- Y2Ir4CoSi3 (P-4m2), Ag substituting for Ir (site 1 of 3), 1 in 16: DFT (PBEsol) density of states within about 0.4 eV of the Fermi energy 0.620 states/eV per atom, spin polarization around the Fermi energy -5.87 %, net spin magnetisation per cell 4.245 μB, largest on-site spin moment 1.130 μB
- rhombohedral Nb8CuNi3Al12 (#166): SOGGA (remark: doubtful: it includes the strain energy of another functional's geometry) heat of formation -0.5 eV/atom